In-Ga-Zn oxide (amorphous, 5:1:6 metal atomic ratio), O atom (bonded to 2 In and 2 Zn; 3.37 Å from the defect) at interstitial H (charge -1; as a hydroxyl; nearest metals Zn at 2.4 Å, Ga at 2.5 Å, Zn at 2.6 Å, In at 2.8 Å and In at 3.0 Å) / r2SCAN (remark: such values missed their lab check; a learned potential made the glass; it may ionize in a larger cell; metals trap two of the electrons, and in HSE06 such forms are almost never as stable as charge +1) / C_Q (e²qQ/h) of ¹⁷O: 2.82 MHz / η (EFG): 0.62
SiO2(101) surface in the α-cristobalite phase with a silanol number of 4.9 OH/nm² (single silanols), etch step (*O)Si(CH3)3 + H2O(g) → *OH + Si(CH3)3(OH)(g) (H2O breaking the last Si-O back bond), 1.63 nm² surface cell / HSE06-D3(BJ)//r²SCAN+rVV10 with a CCSD(T) cluster correction (remark: not checked against measurements) / adsorption energy of the pre-reaction complex (negative if exothermic): -0.61 eV / E(separated products) − E(separated reactants): 0.54 eV / energy of the adsorbed products relative to the separated reactants: -0.38 eV / desorption energy of the gas-phase product: 0.92 eV